Computed values

Calculations on zinc on the mercury site (next to 1 Se and 3 Te) in Cd$_3$Hg$_3$SeTe$_5$ [P3m1, no. 156] (x_Zn = 11.1%) with r2SCAN yield a lattice constant a of 4.576 Å, a lattice constant c of 22.51 Å, a mean distance from the doped site to its 4 nearest neighbours of 2.620 Å and a change in volume per atom of -1.341 %. Calculations on zinc on the tantalum site in 1T-TaS$_2$ (x_Zn = 11.1%) with rVV10 yield a density of states within about 0.4 eV of the Fermi level of 0.415 states/eV per atom. Calculations on an isolated sheet of MnCr$_2$O$_8$ [P-3, no. 147] (2-layer) with LDA yield an ionization potential of 8.54 eV. With PBEsol, we obtain for ordered Cd$_{0.75}$Zn$_{0.25}$Te [Cm, no. 8] an energy of formation of -0.37 eV per atom. Calculations on the (111) surface of Pd2Ni6N [Fm-3m] (16.9 Å film) with PBEsol yield a density of states within about 0.2 eV of the Fermi level of 1.368 states/eV per atom. Calculations on molybdenum on the vanadium site (site 4 of 4) in Ba$_8$V$_7$O$_{22}$ [R-3m, no. 166] (1 of 7 replaced) with r2SCAN yield a density of states within about 0.4 eV of the Fermi level of 0.288 states/eV per atom, a spin polarisation near the Fermi level of 87.50 %, a net spin moment of the cell of 8 μB and a largest spin moment on one atom of 1.768 μB. With PET-OMat-S (machine-learned potential), we obtain for Hf$_2$Ti$_7$MnNb$_2$N$_{12}$ [Imma, no. 74] (far configuration) an interaction energy of the pair (negative for attraction) of 0.066 eV. Calculations on a (001) film of Mg3PtPd (about 9 Å thick ({110} on the underlying tetragonal axes)) with PBEsol yield a work function of 4.15 eV. With PBEsol, we obtain for Au$_3$CuGa$_2$ [Pmmn, no. 59] a lowest optical phonon at the zone centre (negative if imaginary) of 42.74 cm⁻¹. Calculations on Nb6TeS [Pm-3] with AM05 yield an energy of formation of -0.20 eV per atom. Calculations on silicon on the carbon site (site 4 of 7) in Hf$_4$Zr$_3$C$_7$ [Cm, no. 8] (1 of 21 replaced) with HSE06 (remark: doubtful: it includes the strain energy of another functional's geometry) yield a substitution energy of 2.74 eV. Calculations on the (110) TiNbWAl surface [P4mm, no. 99] (9.2 Å thick layer) with r2SCAN+D3(BJ)-ATM yield a work function of 4.70 eV. Calculations on a (0001)-cut slab of Au$_8$AgZn$_6$ (with a thickness of about 11 Å, orientation given in the ordered crystal's own axes) with r2SCAN yield a density of states within about 0.2 eV of the Fermi level of 0.287 states/eV per atom. With HSE06, we obtain for a neutral vacant tantalum site (site 3 of 3) in Ta$_3$W$_2$N$_5$ [Amm2, no. 38] (50-atom supercell) a density of states within about 0.4 eV of the Fermi level of 0.221 states/eV per atom. With SG4, we obtain for the (11-20) surface of LuLaO2 [R-3m] (6.7 Å film) a density of states within about 0.2 eV of the Fermi level of 0.549 states/eV per atom. Calculations on the (110) surface of HfTiTe4 [Imma] (5.5 Å film) with r2SCAN yield an electron affinity of 4.72 eV. With HSE06+D3(BJ), we obtain for Ir substituting for Nb in 2H-NbS2 [P63/mmc] (1 in 8) a substitution energy of 1.34 eV. Calculations on a neutral vacant rhodium site in Ir$_3$Rh$_2$ [I4/mmm, no. 139] (25-atom supercell) with HSE06 yield a density of states within about 0.4 eV of the Fermi level of 0.812 states/eV per atom. Calculations on the (001) surface of BaSr [I41/amd] (9.6 Å film) with HSE06 (remark: doubtful: it includes the strain energy of another functional's geometry) yield a surface energy of 0.32 J/m². With AM05, we obtain for Sr$_3$NiAl$_3$Ge$_2$ [P31m, no. 157] a density of states within about 0.4 eV of the Fermi level of 0.465 states/eV per atom. Calculations on HfP$_2$O$_6$F$_2$ [P-3m1, no. 164] with r2SCAN+D3(BJ)-ATM yield a mean electron mass of 0.97 electron masses. With optB88-vdW, we obtain for the (001) surface of TiSe2 [Fd-3m] (10.0 Å film) an ionization potential of 5.75 eV. Calculations on Sr$_6$LiMgIn$_4$ [C2/m, no. 12] with PBEsol yield a bulk modulus of 26 GPa. With LDA, we obtain for Sr$_4$Ni$_4$Sn$_2$Si$_5$Ge [Cm, no. 8] a density of states within about 0.4 eV of the Fermi level of 0.468 states/eV per atom. With r2SCAN, we obtain for the (010) La$_2$FeCoCGe$_2$ surface [Cm, no. 8] (4.0 Å thick layer) (remark: doubtful: it includes the strain energy of another functional's geometry) a surface energy of 1.53 J/m². With optB88-vdW, we obtain for the (100) AuSnBi$_2$ surface [Pmmn, no. 59] (3.9 Å thick layer) a work function of 4.34 eV. With PBEsol, we obtain for Ca$_3$LaInSnGe$_4$ [Pm, no. 6] an energy of formation of -0.67 eV per atom. Calculations on a neutral La vacancy (14-fold site) in Mg5La6Ag [Cmmm] (36-atom cell, from the pure elements) with r2SCAN yield a defect formation energy of 1.92 eV. Calculations on a (010)-cut slab of BaIr$_2$Sn$_2$ (about 12 Å thick, orientation given in the ordered crystal's axes, with silicon in place of the outermost tin) with r2SCAN yield a density of states within about 0.2 eV of the Fermi level of 0.448 states/eV per atom. Calculations on a neutral Zn-on-Mg antisite (site 1 of 2) in Mg4CdZnO6 [C2/m] (24-atom cell) with evGW@r2SCAN yield a calculated widest gap near the Fermi level of 4.776 eV and a calculated gap between filled and empty levels of 4.776 eV. Calculations on the (100) surface of BaCaLa [P4/nmm] (7.8 Å film) with r2SCAN+SOC yield a surface energy of 0.55 J/m². With PBEsol, we obtain for the (110) surface of ScZrP2 [P4/mmm] (10.5 Å film) a density of states within about 0.2 eV of the Fermi level of 0.279 states/eV per atom.